According to r2SCAN on r2SCAN+rVV10 geometries, a surface Ge atom (bonded to 3 Ge, and to O of the adsorbate; 0.5 Å below the adsorbate-free surface's top heavy atom) beside intact adsorbed MoO2Cl2 on bare Ge(100), with buckled dimers (p(2×2)) (coverage 0.78 per nm²) has a Bader charge of Ge (ground state) of 0.39 e and a Bader charge of Ge (with the core hole, counting its charge) of 0.20 e.